Simulation summary

Within r2SCAN, IrNi4Hf (F-43m, cubic) is found to have a site moments (Hf) of -0.11 μB, a site moments (Ni) of 0.43 μB and a site moments (Ir) of 0.32 μB.
Within r2SCAN, OsLa6O12 (R-3, rhombohedral) is found to have a site moments (Os) of 0.90 μB.